DFT (r2SCAN) run on monoclinic HfO2, vacant O site paired with Y incorporated on the Hf sublattice (Va_O–Y_Hf), defect charge -1, O site with CN = 3, host d(O–Hf) = 2.04–2.14 Å (remark: the vacancy's electrons may be shared out unevenly) finished: atoms-in-molecules (AIM) charge of one oxygen atom 4.0 Å from the defect's center = -1.36 e